PBEsol with a finer k-mesh on r2SCAN+rVV10 geometries run on Pt(111)/w-AlN(0001)/Pt(111) capacitor in short circuit, 8 cation planes thick, fcc Pt strained to fit the film, abrupt single-domain model, with 1/3 N added for each outermost cation at its top interface, polarized toward the top interface (remark: not checked against measurements; an electrode reconstructed; an electrode reconstructed in the reference capacitor; includes any change in the interface's reconstruction) finished: energy relative to the stoichiometric interface (N2 reference at 0 K, uncorrected) = 1.11 eV per N added
r2SCAN+rVV10 run on WZ AlN(0001) between (0001)-oriented ruthenium plates with no voltage across them, 8 cation planes thick, hcp Ru strained to fit the film, abrupt single-domain model, with 1/3 N added for each outermost cation at its top interface, polarized toward the top interface (remark: not checked against measurements; includes any change in the interface's reconstruction) finished: energy relative to the stoichiometric interface (N2 reference at 0 K, uncorrected) = -1.16 eV per N added